With transition-state theory on rev-vdW-DF2//r2SCAN+rVV10 (no better than guessing on published processes), we obtain for the initial uptake of bis(ethylcyclopentadienyl)ruthenium after the inhibitor butanoic acid (100 Pa; a full layer wherever it stays) on Ru(0001) (bare) against a-Si<sub>3</sub>N<sub>4</sub> terminated by NH<sub>2</sub> at 4.3 per nm² and NH at 4.3 per nm² (10 Pa precursor partial pressure) (remark: this method missed its lab check on sticking probabilities; first steps on ideal surfaces, not a film's selectivity; one patch of a glass that a learned potential made; the slab has a lower form; this approach missed its lab check on selectivity; uptake on Ru(0001) is rough; uptake on Si3N4 may be too low) an orders of magnitude by which uptake on Ru(0001) is faster than on Si<sub>3</sub>N<sub>4</sub> at 150 °C of 19.9.